Calculated properties

Task: estimate the LAK on r2SCAN geometries result for an O atom (bonded to 1 In and 3 Zn at 1.95 to 2.29 Å) in amorphous In-Zn mixed oxide with a molar In-to-Zn ratio of 1:5 (defect-free, quenched sample 6) (remark: such values missed their lab check; a learned potential made the glass).
Answer: ¹⁷O NMR quadrupolar coupling parameter C_Q -2.81 MHz

Task: estimate the LAK on r2SCAN geometries result for an O atom (bonded to 1 In and 2 Zn; 2.77 Å from the defect) at an O vacancy (charge +2; the missing O was bonded to 2 In, 1 Ga and 1 Zn; nearest metals Zn at 2.2 Å, In at 2.3 Å, In at 2.3 Å, Ga at 2.9 Å and Ga at 3.2 Å) in a-InGaZnO (In:Ga:Zn = 1:3:2) (remark: such values missed their lab check; a learned potential made the glass).
Answer: ¹⁷O NMR quadrupolar coupling parameter C_Q 2.90 MHz

Q: What does r2SCAN with semicore states give for an O atom (bonded to 2 In and 2 Zn at 1.99 to 2.20 Å) in a-InGaZnO (In:Ga:Zn = 5:1:6) (defect-free, quenched sample 7) (remark: such values missed their lab check; a learned potential made the glass)?
A: The ¹⁷O NMR quadrupolar coupling parameter C_Q is 2.15 MHz.

Task: estimate the r2SCAN with semicore states result for an O atom (bonded to 1 In, 1 Ga and 2 Zn at 1.96 to 2.13 Å) in a-InGaZnO (In:Ga:Zn = 1:3:6) (defect-free, quenched sample 5) (remark: such values missed their lab check; a learned potential made the glass).
Answer: ¹⁷O NMR quadrupolar coupling parameter C_Q 2.19 MHz